compound  case  theory  remark  result
a 4-atom In cluster on 4H-SiC(0001), with one H on each top Si atom  lowest heaped or upright form  r²SCAN+rVV10  -  shortest In-In distance in the cluster 2.87 Å; distance to the nearest surface H atom 3.06 Å; overall charge state of the cluster from Bader charge analysis 0.06 e; cluster net spin magnetic moment from Hirshfeld analysis 1.9 μ_B; binding energy of the cluster to the surface, relative to the free cluster in the same frozen geometry (positive if bound) 0.32 eV
atomic Co incorporated interstitially in a-C:H ([H] = 36 at.%)  charge -1, Fermi level at mid-gap, mean over cells' lowest sites  r²SCAN  not checked against measurements; the glass is a bond-switching model; charge or spin leaves the guest in some cells; the glass settled further in some cells  formation energy in the Co-rich limit (bulk Co reference) 2.26 eV; E_sol (ref. free Co atom) -2.36 eV